Computed values

Task: estimate the one-shot HSE06 on r2SCAN+rVV10 orbitals and geometries result for a substrate-free HfO$_2$ film with a thickness of 5 cation layers, cut parallel to the (111) plane of the polar Pca21 crystal (ε$_{biaxial}$ = +3%, 1 OH⁻(ads) on P+ and 1 H⁺(ads) on P− per cell of area 48 Å², polar axis ∥ [001]) (remark: not checked against measurements; sensitive to the arrangement of H; the k-mesh can miss a band edge).
Answer: χ (bulk CBM, P⁺ surface) 1.78 eV and bulk-referenced electron affinity (negative polarization face) 0.90 eV